We ran TM on Ag_Al in D03-ordered Fe3Al (1 in 8) and found that its density of states within about 0.4 eV of the Fermi energy is 0.916 states/eV per atom, its near-E_F spin polarization is -40.57 %, its total spin moment m_s of the cell is 50.08 μB and its max. atomic spin moment m_s is 2.367 μB.
We ran BEEF-vdW on neutral N_i in trigonal Ti3Ta3C4Si2 (space group P-3m1) (48-atom cell) and found that its density of states within about 0.4 eV of the Fermi energy is 0.334 states/eV per atom.
We ran optB86b-vdW on neutral Ag_Se in tetragonal AgAlSe2 (space group P-4m2) (32-atom cell, from the pure elements) (remark: doubtful: it includes the strain energy of another functional's geometry) and found that its E_f is 3.30 eV.
We ran PBEsol on In substituting for Al (site 2 of 3) in RuCo2Ni3Al6 (space group P2/m) (16.7% In) and found that its unit-cell parameter a is 6.411 Å, its unit-cell parameter b is 2.970 Å, its lattice parameter c is 8.212 Å, its average of the 14 shortest interatomic distances from the doping site is 2.767 Å and its relative change in volume per atom is 4.854 %.
We ran r²SCAN on monoclinic Sr2Pt2Al3(100) (space group C2/m) (14.6 Å film) and found that its mean nearest-neighbour (NN) spacing is 2.684 Å, its slab thickness between the outermost nuclei is 12.97 Å and its minimum atomic pair distance r_min is 2.478 Å.
We ran r²SCAN on tetragonal Cs2AgBiI5Br (space group I4mm) and found that its reciprocal of the direction-averaged inverse hole effective mass is 0.358 m0.
As measured, undoped SnS2 (berndtite, P-3m1) has a band gap of 2.1 eV. When Ru_Sn in 2H-SnS2 (space group P-3m1) (1 in 9) is calculated with rVV10, the calculated largest E_g near the Fermi energy is 0.616 eV and the calculated energy separation between the highest filled and lowest empty states is 0.000 eV.
When Cd5S2Se3 (space group R3m) is calculated with HSE06, the unit-cell parameter a is 4.269 Å, the lattice parameter c is 52.36 Å, the mass density is 5.202 g cm⁻³, the mean nearest-neighbour (NN) spacing is 2.598 Å and the minimum atomic pair distance r_min is 2.548 Å.
When monoclinic LiAs(001) (space group P21/c) (9.4 Å film) is calculated with HSE06, the EA is 2.79 eV.
When neutral V_Nb (site 2 of 2) in trigonal Ta4Nb2C3 (space group P3m1) (36-atom cell) is calculated with r²SCAN, the density of states within about 0.4 eV of the Fermi energy is 0.341 states/eV per atom.
We ran r²SCAN+D3(BJ)-ATM on vanadium at the Al position in Ti2AlC MAX phase (space group P63/mmc) (1 in 8) and found that its density of states within about 0.4 eV of the Fermi energy is 0.461 states/eV per atom, its near-E_F spin polarization is 2.45 %, its total spin moment m_s of the cell is 3.036 μB and its max. atomic spin moment m_s is 2.217 μB.
We ran r²SCAN+SOC on the (010) surface of Pd3Au2Al (space group Cmmm) (18.6 Å film) and found that its density of states within about 0.2 eV of the Fermi energy is 0.287 states/eV per atom.
When rhombohedral Sb (space group R-3m) is calculated with PBEsol, the density of states within about 0.4 eV of the Fermi energy is 0.209 states/eV per atom.
When monoclinic Pb2CdSeTe2(110) (space group C2/m) (8.3 Å film) is calculated with HSE06, the calculated energy gap is 1.77 eV.
We ran PBEsol on tetragonal MoRh2Zn (space group P4/mmm) and found that its Debye temperature derived from elastic moduli is 449.3 K.
We ran LDA on a freestanding sheet of monoclinic Ta2MoS5Se (space group Cm) (1 layer) (remark: doubtful: it includes the strain energy of another functional's geometry) and found that its ΔH_f is -1.06 eV atom⁻¹.
When tetragonal Sr2Ag3Zn4Sn (space group P-4m2) is calculated with PBEsol (remark: doubtful: it relaxed to a cell whose proportions differ from the given one's by over 8%), the density of states within about 0.4 eV of the Fermi energy is 0.451 states/eV per atom.
When the (110) surface of BaCd2 (space group Imma) (11.0 Å film) is calculated with PBEsol+D3(BJ) (remark: doubtful: it includes the strain energy of another functional's geometry), the surface energy σ is 0.91 J/m^2.
When Br_Se in tetragonal MgCdZn2Se4 (space group I-42m) (1 in 16) is calculated with MACE-MPA-0+D3(BJ) (machine-learned potential), the substitution energy is 0.05 eV.
When a slab cut parallel to the (100) plane of NbPd (about 9 Å thick (on the ordered crystal's own axes), with Ta for the outermost Nb) is calculated with HSE06, the density of states within about 0.2 eV of the Fermi energy is 0.758 states/eV per atom.
We ran SevenNet-0 (machine-learned potential) on monoclinic Ta3WMo (space group C2/m) (remark: without LO-TO splitting) and found that its highest phonon wavenumber at q = 0 (without LO–TO splitting) is 157 1/cm.
We ran LDA on cubic HfV2O7 (space group Pa-3) and found that its calculated largest E_g near the Fermi energy is 2.661 eV and its calculated energy separation between the highest filled and lowest empty states is 2.661 eV.
We ran r²SCAN on Ga substituting for Al in Zr5AlPb2 (space group C2/c) (1 in 4) and found that its substitution energy is -0.34 eV.
We ran PBEsol on rhombohedral CaZn2TeO6 (space group R3) and found that its ε_s is 15.7.
We ran PET-OMat-S (machine-learned potential) on trigonal Pb2SnSTe2 (space group P3m1) (remark: without LO-TO splitting) and found that its highest phonon wavenumber at q = 0 (without LO–TO splitting) is 168 1/cm.
We ran HSE06 on orthorhombic SrCaAg4Al4 (space group Imma) and found that its atomic volume is 21.7 Å^3/atom.
We ran LAK on Na_Mg (site 3 of 3) in monoclinic Mg5P8 (space group C2/m) (1 in 20) (remark: doubtful: it includes the strain energy of another functional's geometry) and found that its substitution energy is 1.12 eV.
We ran rVV10 on trigonal TeAsCl (space group P3m1) and found that its reciprocal of the direction-averaged inverse hole effective mass is 0.676 m0, its Hill shear modulus is 20.17 GPa, its E_VRH is 50.97 GPa, its second-order elastic constant C11 is 78.42 GPa and its second-order elastic constant C12 is 20.91 GPa.
When a slab cut parallel to the (001) plane of ScAlN2 (about 8 Å thick ({100} on the underlying cubic axes), with Y for the outermost Sc) is calculated with PBEsol, the EA is 1.09 eV.
We ran PBEsol on Co_Ni (site 1 of 3) in orthorhombic Ni3Cu (space group Pmm2) (1 in 24) and found that its substitution energy is 0.16 eV.
We ran vdW-DF-cx on a freestanding sheet of triclinic AgP2F12 (space group P-1) (1 layer) and found that its calculated energy gap is 0.00 eV.
When monoclinic Fe5Ni(010) (space group C2/m) (3.6 Å film) is calculated with PBEsol (remark: not the ground state), the calculated energy gap is 0.00 eV.